Computed values

1. InGaZnO4 (amorphous, quench rate = 3 K/ps), In atom (neighbours O at 2.05, 2.16, 2.18, 2.27 and 2.32 Å; H at 2.02 Å; nearest metal Ga at 3.06 Å; 2.02 Å from the defect) at interstitial H (charge 0; as H on metal; nearest metals In at 2.0 Å, Ga at 2.1 Å, Ga at 2.7 Å, Ga at 2.7 Å and In at 2.8 Å): r2SCAN meta-GGA (remark: a learned potential made the glass; the structure isn't a minimum in HSE06; this method's Ga and In couplings were 30 to 70% too small in two measured radicals; the isotropic part lacks core polarization; this form is never the stable one in HSE06) isotropic ¹¹⁵In HFCC -235 MHz, smallest-magnitude principal value of the ¹¹⁵In hyperfine tensor -204 MHz, A_mid(¹¹⁵In) (hyperfine principal value of intermediate magnitude) -248 MHz, largest-magnitude eigenvalue of the In-115 hyperfine matrix -253 MHz